Computed values

| formula | symmetry | method | remark | result |
|---|---|---|---|---|
| PtRu8 | I4/mmm, tetragonal | GFN1-xTB (tight binding) | - | elastic constant C11 170.3 GPa; elastic constant C12 221.1 GPa; elastic constant C13 120.3 GPa; elastic constant C33 304.6 GPa; elastic constant C44 150.6 GPa |
| ZrSi5C6 | P-4m2, tetragonal | GFN1-xTB (tight binding) | doubtful: the cell is unstable against strain in DFT | elastic constant C11 368.4 GPa; elastic constant C12 59.18 GPa; elastic constant C13 127.6 GPa; elastic constant C33 260.2 GPa; elastic constant C44 -22.72 GPa |
| LaAg2Cd2 | I4/mmm | PET-MAD-S 1.6 (machine-learned potential) | - | elastic constant C11 57.38 GPa; elastic constant C12 71.60 GPa; elastic constant C13 68.60 GPa; elastic constant C33 89.59 GPa; elastic constant C44 13.54 GPa |
| CuInOTe | P4/nmm, tetragonal | SevenNet-l3i5 (machine-learned potential) | - | elastic constant C11 72.52 GPa; elastic constant C12 37.53 GPa; elastic constant C13 24.03 GPa; elastic constant C33 87.10 GPa; elastic constant C44 -20.42 GPa |
| Ca3In2O5Se | P4/mmm | PBEsol | doubtful: the cell is unstable against strain in DFT | elastic constant C11 134.5 GPa; elastic constant C12 148.5 GPa; elastic constant C13 55.78 GPa; elastic constant C33 108.2 GPa; elastic constant C44 -1.03 GPa |
| CsCu2P | I41/amd, tetragonal | MACE-MPA-0 (machine-learned potential) | - | elastic constant C11 40.67 GPa; elastic constant C12 45.21 GPa; elastic constant C13 30.66 GPa; elastic constant C33 32.23 GPa; elastic constant C44 -3.18 GPa |
| Fe7Al | Fm-3m, cubic | PBEsol | doubtful: the cell is unstable against strain in DFT | elastic constant C11 46.63 GPa; elastic constant C12 92.65 GPa; elastic constant C44 75.09 GPa |
| RbAuC2 | P42/mmc | PBEsol | - | elastic constant C11 216.2 GPa; elastic constant C12 2.16 GPa; elastic constant C13 5.31 GPa; elastic constant C33 12.99 GPa; elastic constant C44 0.99 GPa |
| NbCo2Ir | Fm-3m, cubic | PET-OMat-S (machine-learned potential) | - | elastic constant C11 118.4 GPa; elastic constant C12 243.1 GPa; elastic constant C44 95.59 GPa |
| Ni13CoIr2 | P4/mmm, tetragonal | MACE-MPA-0 (machine-learned potential) | doubtful: the cell is unstable against strain in DFT | elastic constant C11 163.6 GPa; elastic constant C12 245.6 GPa; elastic constant C13 209.4 GPa; elastic constant C33 286.6 GPa; elastic constant C44 144.9 GPa |
| TaW2Al5 | P4/mmm, tetragonal | PET-MAD-S 1.6 (machine-learned potential) | doubtful: the cell is unstable against strain in DFT | elastic constant C11 140.4 GPa; elastic constant C12 207.3 GPa; elastic constant C13 105.3 GPa; elastic constant C33 238.8 GPa; elastic constant C44 82.34 GPa |
| VTaSi | I4/mmm | PET-OMAD-S (machine-learned potential) | - | elastic constant C11 182.8 GPa; elastic constant C12 194.3 GPa; elastic constant C13 108.5 GPa; elastic constant C33 366.6 GPa; elastic constant C44 56.00 GPa |